3-cation-layer unsupported (100) slab of anatase TiO2 (space group I41/amd), unpassivated by HSE06 on r2SCAN+rVV10 geometries (remark: not checked against measurements; these methods wrongly put other TiO2 phases below rutile) => ΔE_bulk of the parent crystal vs. rutile (P42/mnm) -91.7 meV per cation